Simulation summary

When Sn on C's site in 4H-SiC (P63mc) (4H polytype, hexagonal (h) C site, neutral) is calculated with r²SCAN + T-matrix (remark: not checked against measurements), the resonant frequency of phonon–defect scattering is 4.0 THz.
We ran r²SCAN + T-matrix on Mn on C's site in C (Fd-3m) (charge +1, 2 unpaired electrons) (remark: not checked against measurements; leaves out scattering by the defect's spin or reorientation) and found that its resonant frequency of phonon–defect scattering is 7.1 THz.
When carbon in an interstitial position in elemental silicon (Si) (zero net charge) is calculated with PBEsol (partly with r²SCAN force constants) + T-matrix (remark: not checked against measurements; rough, as its electronic state depends on the k-points; rough, as it relaxed to another structure than r2SCAN's; that move may be an artifact of one k-point; rough, as its distortion may be an artifact of one k-point), the resonant frequency of phonon–defect scattering is 1.9 THz.